Simulation summary

formula & space group & theory & result \\
\hline
monoclinic Rb$_2$Ge$_2$Se$_5$ & C2/c, monoclinic & r²SCAN+rVV10 & mean Bader atomic volume of rubidium 29.3 Å³; mean Bader atomic volume of germanium 15.5 Å³; mean Bader atomic volume of selenium 39.9 Å³ \\
CsBiSeS & R3m & r²SCAN with spin–orbit coupling & energy separation of the spin-split valence bands 78 meV; conduction band spin-splitting energy 0.00 meV \\
rhombohedral K$_2$RhTe$_3$O$_{12}$ & R$\bar{3}$m, rhombohedral & DFT (r2SCAN) & mean Bader atomic volume of potassium 22.3 Å³; mean Bader atomic volume of rhodium 10.8 Å³; mean Bader atomic volume of tellurium 8.5 Å³; mean Bader atomic volume of oxygen 14.5 Å³ \\
TiRuF6 & R-3 & hybrid DFT (HSE06) & computed energy band gap 2.0 eV \\
orthorhombic HfCu$_2$Zn$_{10}$ & Fmmm, orthorhombic & DFT (r2SCAN) & N(E$_F$) with SOC 0.23 per eV per atom; cohesion energy calculated with SO coupling 2.34 eV atom⁻¹ \\
tetragonal Zr$_5$VAu$_2$ & P$\bar{4}$m2, tetragonal & DFT (r2SCAN) & ρλ figure of merit along the worst transport axis 40.4 ×10⁻¹⁶ Ω m² \\
tetragonal Au$_4$Al & I4/m, tetragonal & DFT (r2SCAN) & E$_{form}$ -0.2 eV atom⁻¹ \\
NpTaO4 & P2/c & DFT (r2SCAN) & nearest-neighbour bond length d(Ta–O) 1.88 angstrom; nearest-neighbour bond length d(Np–O) 2.38 angstrom \\
monoclinic Sn$_6$TeSe$_5$ & C2/m, monoclinic & r²SCAN+rVV10 & Sn 5s orbital occupancy per atom 1.9; centre of gravity of the occupied Sn 5s states with respect to the Fermi energy -6.50 eV; Sn 5p orbital occupancy per atom 1.8; Te 5s orbital occupancy per atom 1.7; centre of gravity of the occupied Te 5s states with respect to the Fermi energy -11.93 eV; Te 5p orbital occupancy per atom 4.3 \\
orthorhombic ZrBe & Cmcm, orthorhombic & DFT (r2SCAN) & hyperbolic bandwidth 0.00 eV; mean interband ε″ (800–2500 nm) 38 \\
orthorhombic CsAc$_2$AgS$_4$ & Cmcm, orthorhombic & r²SCAN+rVV10 & principal EFG component V$_{zz}$ at the Cs site -2.42 ×10²¹ V/m²; (V$_{xx}$ − V$_{yy}$)/V$_{zz}$ at the Cs site 0.16; size of the Cs NMR quadrupolar coupling C$_Q$ 0.201 MHz; highest nuclear quadrupole resonance frequency of cesium 0.043 MHz; principal EFG component V$_{zz}$ at the Ag site -3.27 ×10²¹ V/m²; (V$_{xx}$ − V$_{yy}$)/V$_{zz}$ at the Ag site 0.06 \\
tetragonal Ca$_2$RhAu$_3$Ga$_4$ & P$\bar{4}$m2, tetragonal & DFT (r2SCAN) & ε′(633 nm) -12; ε$_2$ at 633 nm 18 \\
tetragonal Cu$_3$CrSe$_4$ & I$\bar{4}$2m, tetragonal & hybrid DFT (HSE06) & computed band gap in one spin channel 2.99 eV \\
orthorhombic TaRu$_6$Ga$_5$ & Cmmm, orthorhombic & DFT (r2SCAN) & wavelength of the reflectance dip 730 nm; reflectance at the local minimum of the reflection spectrum 35 % \\
orthorhombic Sr$_2$Pd$_2$Sb$_3$ & Cmcm, orthorhombic & r²SCAN+rVV10 & Sr 4d projected DOS at the Fermi level (states/eV per Sr atom) 0.24; Pd 4d projected DOS at the Fermi level (states/eV per Pd atom) 0.23; Sb 5s projected DOS at the Fermi level (states/eV per Sb atom) 0.027; Sb 5p projected DOS at the Fermi level (states/eV per Sb atom) 0.33 \\
monoclinic MnTa$_6$C$_3$S$_6$ & C2/m, monoclinic & DFT (r2SCAN) & nearest-neighbour bond length d(Ta–C) 2.22 angstrom; nearest-neighbour bond length d(Ta–S) 2.51 angstrom; nearest-neighbour bond length d(Mn–S) 2.52 angstrom \\
triclinic Sr$_4$Y$_3$F$_{17}$ & P1, triclinic & hybrid DFT (HSE06) & computed energy band gap 8.8 eV \\
orthorhombic Sc$_5$Si$_6$ & Cmmm, orthorhombic & DFT (r2SCAN) & unscreened intraband plasma energy 3.32 eV; lowest principal unscreened plasma frequency 2.26 eV; energy of the lowest-lying plasmon 16.58 eV; solar absorptance of an opaque sample 47 %; visible light transmittance of a 10 nm film 25 %; hyperbolic bandwidth 0.00 eV \\
CoGa2GeO6 & C2/c & r²SCAN+U & mean Bader atomic volume of cobalt 9.0 Å³; mean Bader atomic volume of gallium 8.5 Å³; mean Bader atomic volume of germanium 6.1 Å³; mean Bader atomic volume of oxygen 12.2 Å³ \\
monoclinic K$_2$VBr$_6$ & C2/m, monoclinic & r²SCAN+U+rVV10 & Θ$_{CW}$ 2.3 K \\
Mg5Pd6Sn & Cmmm & DFT (r2SCAN) & hyperbolic bandwidth 0.00 eV; mean interband ε″ (800–2500 nm) 25 \\
tetragonal CuHg$_2$GaTe$_4$ & I$\bar{4}$, tetragonal & r²SCAN+rVV10 & mean Bader atomic volume of copper 17.0 Å³; mean Bader atomic volume of mercury 29.2 Å³; mean Bader atomic volume of gallium 18.4 Å³; mean Bader atomic volume of tellurium 37.6 Å³ \\
Fe4Co & I4/mmm & DFT (r2SCAN) & Drude plasma frequency 5.95 eV; r.m.s. Fermi speed 6.22 ×10⁵ m/s; bulk resistivity × electron mean free path 10.6 ×10⁻¹⁶ Ω m²; minimum plasma frequency 5.87 eV; Drude plasma energy (maximum over directions) 6.13 eV; figure of merit ρλ along the optimal transport axis 9.79 ×10⁻¹⁶ Ω m² \\
Ti2Au3 & P4/nmm & DFT (r2SCAN) & Bader partial charge averaged over Ti sites 1.31 e; Bader partial charge averaged over Au sites -0.88 e \\
orthorhombic Y$_3$Au$_4$Sn$_4$ & Immm, orthorhombic & DFT (r2SCAN) & Y 4d orbital occupancy per atom 2.1; centre of gravity of the occupied Y 4d states with respect to the Fermi energy -2.55 eV; Au 5d orbital occupancy per atom 9.6; centre of gravity of the occupied Au 5d states with respect to the Fermi energy -5.26 eV; Sn 5s orbital occupancy per atom 1.4; centre of gravity of the occupied Sn 5s states with respect to the Fermi energy -8.11 eV \\
monoclinic V$_3$O$_5$F$_3$ & Cc, monoclinic & r²SCAN+U & net magnetic moment μ 0.2 Bohr magnetons per atom \\
tetragonal Dy$_5$Ga$_3$ & I4/mcm, tetragonal & DFT (r2SCAN) & bulk elastic modulus 62 GPa \\
hexagonal Laves phase TmOs$_2$ & - & DFT (r2SCAN) & ε$_2$ at 3 eV excluding the intraband (Drude) term 21; ε$_2$ at 5 eV excluding the intraband (Drude) term 10 \\
monoclinic KCuPdS$_5$ & P2$_1$/m, monoclinic & DFT (r2SCAN) & K 3p orbital occupancy per atom 6.0; occupied K 3p band centre relative to the VBM -13.60 eV; Cu 3d orbital occupancy per atom 9.7; occupied Cu 3d band centre relative to the VBM -2.23 eV; Pd 4d orbital occupancy per atom 9.1; occupied Pd 4d band centre relative to the VBM -2.73 eV \\
monoclinic Tl$_3$SmHo$_2$S$_6$ & C2/m, monoclinic & r²SCAN+rVV10 & occupied S 3p band centre relative to the VBM -2.60 eV \\
AmIrH6 & R-3m & DFT (r2SCAN) & computed band-gap energy (incl. SOC) 0.00 eV \\
orthorhombic Sr$_2$Zn$_2$Bi$_3$ & Cmcm, orthorhombic & r²SCAN+rVV10 & NN Zn–Zn separation 2.65 angstrom; nearest-neighbour bond length d(Zn–Bi) 2.75 angstrom; nearest-neighbour bond length d(Sr–Bi) 3.43 angstrom; nearest-neighbour bond length d(Sr–Zn) 3.43 angstrom \\